DFT results

According to r2SCAN, Ti substituting for Si at the coincidence interface of C54 TiSi2(001) with N-terminated wurtzite AlN(000-1) (one antisite atom per 0.79 nm², matched at 4:9 surface cells, rotated by 0.1°, AlN strained by 2.5% and 1.9%, with a the shortest axis and c the longest) (remark: not checked against measurements; an idealized interface, with no sites tried inside the AlN; the conductor would break within itself first; the fracture surfaces are metastable) has an antisite segregation energy to the free TiSi₂ fracture surface relative to a substitutional site in bulk TiSi₂ (negative if bound) of -1.93 eV.